DFT results

rev-vdW-DF2//r2SCAN+rVV10 gives Mo(CO)6 adsorbed on a full inhibitor layer of butylphosphonic acid (bound by BuPO3H2 → PC4H10O3* + ½ H2; 5.6 per nm²), less one molecule per cell, on TiN (100), bare (cell footprint 1.78 nm²) (remark: not checked against measurements; its electronic state is in doubt) an adsorption energy for molecular (undissociated) adsorption, negative if favorable of -0.46 eV.
ωB97M-V//r2SCAN+rVV10 gives HfCl4 adsorbed on a full inhibitor layer of 1,2-ethanedithiol (bound by ethanedithiol + OH* → C2H5S2* + H2O; 3.3 per nm²) on a-HfO$_2$ slab with 6.7 surface OH per nm² (cell footprint 1.19 nm²) (remark: not checked against measurements; one patch of a glass that a learned potential made) an adsorption energy for molecular (undissociated) adsorption, negative if favorable of -1.26 eV.